First-principles data

According to ωB97M-V/SMD//B3LYP-D4, the aqueous cleavage of the Si-Si bond of Si(OSiH3)3-SiH3 (a cluster model of silicon under its native oxide) by water (3 further explicit waters, in pure water, associative path) (remark: this method missed its lab check) has an electronic energy of the third intermediate relative to the separated reactants (with the bond broken and a new group on the center) of 30.0 kJ/mol, an electronic energy of the fourth transition state relative to the separated reactants (2 H transfers) of 30.5 kJ/mol and an electronic energy ΔE of the product complex referenced to the free reactants of -143.8 kJ/mol. According to a collision-limit estimate on r2SCAN-D4//PBE0-D3(BJ) with Lindemann falloff, the gas-phase reaction MoO2I2 → MoOI2 + O (remark: not checked against measurements) has a log k upper limit (base 10, k in s⁻¹) at 300 °C and 100 Pa N$_{2}$ of -38.6. According to r2SCAN+rVV10, a 5-atom manganese nucleus on the clean monoclinic HfO$_{2}$($\bar{1}$11) surface (no chemical reaction with the support) (remark: this method missed its lab check; its magnetic state differs between methods) has an energy of the heaped or upright form less the flat-lying form of 0.04 eV. At the r2SCAN+rVV10 level, an N atom (bonded to 2 N, and to Cu of the surface) of intact adsorbed benzotriazole on pristine Cu(111) (adsorption density 1.14 nm⁻²) shows a N-N bond length (min) of 1.32 Å, a longest N-N bond distance of 1.35 Å, a length of the N-Cu bond to the substrate of 2.08 Å and a height relative to the topmost heavy atom of the surface before adsorption of 2.0 Å. At the r2SCAN level, RuAl (space group Pm$\bar{3}$m, #221) (compressed along the [100] axis, cell otherwise free to relax) (remark: the structure may change to another form before the highest stress; past the first instability in r2SCAN) shows a Ru–Ru distance for the most elongated neighbor pair under 19.5% compressive strain of 3.254 Å, a Ru–Ru distance for the most elongated neighbor pair under 20% compressive strain of 3.273 Å, a Ru–Ru distance for the most elongated neighbor pair under 22% compressive strain of 3.337 Å, a Ru–Ru distance for the most elongated neighbor pair under 24% compressive strain of 3.394 Å, a Ru–Ru distance for the most elongated neighbor pair under 26% compressive strain of 3.448 Å and a Ru–Ru distance for the most elongated neighbor pair under 28% compressive strain of 3.493 Å. At the r2SCAN level, SiO$_{2}$ (space group P3$_{1}$21, #152) (α-quartz, uniaxial compression along [0001], all other stress components relaxed) (remark: past the first instability in r2SCAN) shows a separation of the silicon–oxygen neighbours most extended by the load at 24% applied compressive strain of 1.610 Å. According to PBEsol on rescaled r2SCAN geometries, a free-standing 3 nm thick (100) film of Mo (space group Im$\bar{3}$m, #229) (19-atomic-layer film with current flowing along [001] at 300 K) (remark: not checked against measurements) has a ballistic conductance per unit width for a Fermi level shift of -0.2 eV of 34.4 G₀/nm, a ballistic conductance per unit width for a Fermi level shift of -0.1 eV of 31.6 G₀/nm, a ballistic conductance per unit width for a Fermi level shift of +0.1 eV of 32.4 G₀/nm and a ballistic conductance per unit width for a Fermi level shift of +0.2 eV of 36.9 G₀/nm. At the HSE06 level, an interstitial O2 molecule in amorphous In-Ga-Zn oxide (In:Ga:Zn = 1:1:2) (at a site beside a void where it rests at charge 0 as a triplet O2 molecule, with O bonded to no metal, and O bonded to no metal) (remark: a learned potential made the glass; not checked against measurements, and a related check on crystals missed; one site in one model; includes a lasting rearrangement of the glass) shows a charge-state transition level (-2/0) under the CBM of 0.94 eV, a charge-state transition level (-1/0) under the CBM of 0.78 eV and a charge-state transition level (-2/-1) under the CBM of 1.09 eV. According to CCSD(T)//ωB97X-D3(BJ), the gas-phase dissociation AgCl(C2H4) → AgCl + C2H4 (remark: not checked against measurements) has a bond strength (BDE, 0 K) of 1.17 eV. At the RPBE//rev-vdW-DF2 level, the reaction SiBrCl3* → SiCl3* + Br* on Si-terminated TiSi(210) (axes b < c < a) (remark: the reactant is unbound in this method, so this means little) shows a reaction barrier measured from the adsorbed reactant of 0.46 eV. At the DD-r2SCAN level, interstitial lithium in Si (lowest-energy structure taken separately for each charge) shows a relaxation volume in charge state +1 with the Fermi level at the valence band maximum of 6.3 Å3, a relaxation volume in charge state +1 with the Fermi level at the conduction band minimum of 3.6 Å3, a slope of defect formation energy vs. (001) biaxial tensile strain, charge state +1, Fermi level at VBM of -49 meV/% and a rate of change of formation energy with axial tensile strain, stress applied along [110] only, charge +1, electron chemical potential at the valence band maximum of -23 meV/%. According to HSE06, N-doped amorphous In-Ga-O (one N_O, In:Ga = 1:2) (in place of an O atom that was bonded to Ga at 1.89 and 2.10 Å and In at 2.21 and 2.24 Å, Fermi level at the bottom of the conduction band, with 1/2 N$_{2}$ and 1/2 O$_{2}$ as references) (remark: a learned potential made the glass; not checked against measurements, and a related check on crystals missed; a single hole may be bound too weakly; one site in one model) has a charged-state formation energy (q = 0) of 4.57 eV. According to a collision-limit estimate on PBE0-D3(BJ), the gas-phase reaction ZrF → Zr + F (remark: not checked against measurements; a ground state's spin is unsure; spin-orbit coupling is treated only roughly) has a maximum possible log10 k∞ at 200 °C, k∞ in s⁻¹ of -52.3, a maximum possible log10 k∞ at 300 °C, k∞ in s⁻¹ of -40.5 and a maximum possible log10 k∞ at 400 °C, k∞ in s⁻¹ of -32.2. At the rev-vdW-DF2 level, a 4-layer stack of H-MoTe2 in AbA BcB AbA BcB stacking (stacking listed bottom to top, anions in uppercase) (remark: not checked against measurements) shows an E$_{VBM}$ − E$_{vac}$ (top side) of -5.027 eV and an E$_{CBM}$ w.r.t. the vacuum above the top surface of -4.176 eV. At the LDA level, monoclinic P21/c ZrO$_{2}$ with 3.12% cation-site Ba doping and 1.56% of O sites vacant for charge compensation (ε$_{xx}$ = ε$_{yy}$ = 0% referred to the polar phase's (001) plane, this phase's own lowest-energy orientation, one SQS realization, Zr$_{31}$BaO$_{63}$) (remark: not checked against measurements) shows a one third of the trace of the static dielectric tensor at fixed strain of 19.7, a strain-clamped static relative permittivity normal to the film, longest cell axis out of plane and unique twofold axis in plane of 16.5, a direction-averaged optical permittivity of 5.30, a smallest principal static relative permittivity, strain-clamped of 16.2, a middle principal static relative permittivity at fixed strain of 21.1 and a highest principal component of the static clamped-strain permittivity of 21.8. According to r2SCAN, Zr-substituted Pca2₁ HfO$_{2}$, 25% of cation sites (no applied stress, one SQS realization with cell contents Hf$_{24}$Zr$_{8}$O$_{64}$) has a lattice parameter a of 5.257 Å, a b-axis length of 5.040 Å and a unit-cell dimension along the c axis of 5.069 Å. At the r2SCAN ΔSCF level, the O atom (of those within 4 Å) whose 1s level changes most at interstitial H (charge -1) in amorphous In-Ga-Zn oxide (In:Ga:Zn = 2:3:1) (remark: not checked against measurements; a learned potential made the glass; without the cell's charged background, about 0.2 eV higher per unit of positive charge; some sites include a lasting rearrangement of the glass; most sites probably have a lower form) shows a ΔE$_{B}$(O 1s) relative to the O average in the defect-free film (mean of 8 sites) of -0.48 eV, a lowest O 1s core-level shift among 8 sites, relative to the mean O 1s binding energy of the defect-free film of -1.21 eV and an E$_{b}$(O 1s, highest of 8 sites) − E$_{b}$(O 1s, defect-free film mean) of 0.20 eV. According to optB86b-vdW, an AbA BcB-stacked MoSe$_{2}$ bilayer at 0° twist (under a normal load of 4 GPa, stacking sequence read from the bottom, uppercase = anion) (remark: not checked against measurements; sensitive to the choice of valence shells) has an interlayer distance between facing atomic planes of 2.824 Å. At the harmonic transition-state theory on rev-vdW-DF2 level, the reaction SiHOH* → OH* + SiH* on Si-terminated hexagonal MoSi2(10-11) (remark: this method missed its lab check on barriers) shows a log₁₀ of the forward rate constant k$_{f}$ (s⁻¹) at 200 °C of 10.6, a log₁₀ of the forward rate constant k$_{f}$ (s⁻¹) at 300 °C of 11.0, a log₁₀ of the forward rate constant k$_{f}$ (s⁻¹) at 400 °C of 11.3 and a log10 of the reverse rate constant in s⁻¹ at 300 °C, per site at unit coverages of 8.7. At the r2SCAN ΔSCF level, aluminum substituting for silicon neighboring an oxygen vacancy defect in sinoite (Si$_{2}$N$_{2}$O) (charge -1, atom: Al with 3 N at 1.85 to 1.87 Å, part of the defect) (remark: such values missed their lab check, which had only other elements) shows an Al 2p BE shift referenced to the aluminum-on-silicon defect with charge -1 of 0.10 eV, an initial-state component of the Al 2p XPS chemical shift, referenced to aluminum substituting for silicon in the -1 charge state of 0.53 eV and a core-hole screening contribution to the Al 2p binding-energy shift with respect to substitutional Al_Si with charge -1 of -0.43 eV. At the HISS level, an O-Hf3 dangling bond near the amorphous-HfO$_{2}$/monolayer-MoS$_{2}$ heterointerface (1.8 Å into the amorphous HfO2 from interface 1, total charge 0, reaction: O-H + H′2 → O-H′ + HH′) (remark: one path at one site in one model; not checked against measurements) shows a barrier for the forward reaction of 0.94 eV, a reverse barrier of 0.82 eV and an energy difference between final and initial states, E$_{f}$ − E$_{i}$ of 0.12 eV. According to transition-state theory on rev-vdW-DF2//r2SCAN+rVV10, methoxo(methyl)bis(methylcyclopentadienyl)hafnium adsorbed on a full inhibitor layer of butanethiol (bound by BuSH → C4H9* + S* + ½ H2; 2.7 per nm²), less one molecule per cell, on bare W(110) surface (supercell area of 1.48 nm²) (remark: not checked against measurements; with estimated vibrations) has an Arrhenius activation energy E$_{a}$,des for desorption of the intact molecule, T = 250 °C of 0.85 eV, a lg(k$_{des}$/s⁻¹), molecular desorption, T = 150 °C of 8.6, a lg(k$_{des}$/s⁻¹), molecular desorption, T = 250 °C of 10.6 and a lg(k$_{des}$/s⁻¹), molecular desorption, T = 350 °C of 11.9. At the r2SCAN level, an In atom (bonded to 6 O; 2.53 Å from the defect) at interstitial H (charge -1; as a hydroxyl; nearest metals Zn at 2.4 Å, In at 2.5 Å, Zn at 2.5 Å, Zn at 2.9 Å and Ga at 3.1 Å) in low-density amorphous structure of InGaZnO$_{4}$ at 4.75 grams per cubic centimetre (remark: not checked against measurements; a learned potential made the glass; metals trap two of the electrons, and in HSE06 such forms are almost never as stable as charge +1; without the cell's charged background, about 0.2 eV higher per unit of positive charge; with the core hole its sign may differ) shows an initial-state ΔBE(In 1s) vs. the In mean in the defect-free film of -0.40 eV and an In 1s binding energy shift in the initial-state approximation, relative to the same atom without the defect of 0.19 eV. According to transition-state theory on rev-vdW-DF2//r2SCAN+rVV10 (no better than guessing on published processes), the initial uptake of (cyclopentadienyl)tris(dimethylamido)hafnium after the inhibitor 2,2,6,6-tetramethyl-3,5-heptanedione (enol) (100 Pa; a full layer wherever it stays) on bare Cu(111) surface relative to amorphous SiO$_{2}$ with 4.1 OH nm⁻² (precursor supplied at 10 Pa) (remark: this method missed its lab check on sticking probabilities; first steps on ideal surfaces, not a film's selectivity; one patch of a glass that a learned potential made; the slab has a lower form; this approach missed its lab check on selectivity; uptake on Cu(111) is rough; uptake on SiO2 may be too low) has a log10 of the Cu(111)/SiO$_{2}$ uptake rate ratio at 150 °C of -1.6, a log10 of the Cu(111)/SiO$_{2}$ uptake rate ratio at 250 °C of -2.5 and a log10 of the Cu(111)/SiO$_{2}$ uptake rate ratio at 350 °C of -3.1.